Computed values

AuSn8Sb (C222), +3% biaxial strain in the (100) plane; GGA-PBEsol (remark: doubtful); average DOS within approximately ±0.2 eV of the Fermi level: 0.527 states/eV per atom
Cr3Re7 (P3m1); r²SCAN; average DOS within approximately ±0.2 eV of the Fermi level: 1.042 states/eV per atom
rhombohedral bismuth iron nickel oxide Bi2FeNiO6 (R3, No. 146), +2.25% axial strain along [0001] at fixed cross-section; GGA-PBEsol; average DOS within approximately ±0.2 eV of the Fermi level: 0.494 states/eV per atom; spin polarisation in the vicinity of the Fermi level: -97.82 %; maximum site-projected spin moment: 1.981 μB; energy relative to the unstrained structure: 2.480 meV/atom; uniaxial stress (tension positive): 3.401 GPa
ZrNb3Mo2C3 (P3m1); revTPSS; average DOS within approximately ±0.2 eV of the Fermi level: 0.494 states/eV per atom
monoclinic intermetallic MnCu5 (P2/m, No. 10), +2.25% uniaxial deformation along [001]; r2SCAN+rVV10; average DOS within approximately ±0.2 eV of the Fermi level: 0.372 states/eV per atom; spin polarisation in the vicinity of the Fermi level: -22.56 %; maximum site-projected spin moment: 3.860 μB
cubic GaSi (Fm-3m, No. 225); r²SCAN; average DOS within approximately ±0.2 eV of the Fermi level: 0.377 states/eV per atom; average Fermi velocity: 14.39 10⁵ m/s
tin zirconium telluride SnZrTe4, 2D form, ε_biax = +1% in plane; GGA-PBE; average DOS within approximately ±0.2 eV of the Fermi level: 0.356 states/eV per atom; energy relative to the unstrained structure: 1.292 meV/atom; mean in-plane stress (σ_xx + σ_yy)/2 (negative in compression): 0.505 N/m
monoclinic iridium telluride IrTe2 (C2/m, No. 12); TPSS; average DOS within approximately ±0.2 eV of the Fermi level: 0.212 states/eV per atom
FePtNi2 (Pmma); RPBE; average DOS within approximately ±0.2 eV of the Fermi level: 0.725 states/eV per atom; spin polarisation in the vicinity of the Fermi level: -55.45 %; maximum site-projected spin moment: 2.986 μB
monoclinic intermetallic Au3In2Bi (C2/m, No. 12); WC; average DOS within approximately ±0.2 eV of the Fermi level: 0.375 states/eV per atom
orthorhombic intermetallic MnCoPtNi5 (Pmmm, No. 47), (001) biaxial strain, ε = -1.5%; optB88-vdW; average DOS within approximately ±0.2 eV of the Fermi level: 1.326 states/eV per atom; spin polarisation in the vicinity of the Fermi level: -35.58 %; maximum site-projected spin moment: 3.181 μB
orthorhombic niobium tantalum silicide NbTa2Si6 (C222, No. 21), in the NbV2Si6 lattice; GGA-PBE; average DOS within approximately ±0.2 eV of the Fermi level: 0.358 states/eV per atom
orthorhombic palladium aluminum lead iodide Pd3AlPb2I2 (Imm2, No. 44); r2SCAN+rVV10; average DOS within approximately ±0.2 eV of the Fermi level: 0.320 states/eV per atom
hexagonal FPTe (P-6m2, No. 187); PBE+U; average DOS within approximately ±0.2 eV of the Fermi level: 0.414 states/eV per atom
trigonal In2S2Se (P-3m1, No. 164); PBE+D3(BJ); average DOS within approximately ±0.2 eV of the Fermi level: 0.351 states/eV per atom; elastic tensor component C11: 65.98 GPa; elastic tensor component C12: 26.99 GPa; elastic tensor component C13: 14.20 GPa; elastic tensor component C33: 37.58 GPa; elastic tensor component C44: -2.27 GPa
cubic Ge2O6TaTi (Fm-3m, No. 225); GGA-PBEsol; average DOS within approximately ±0.2 eV of the Fermi level: 0.430 states/eV per atom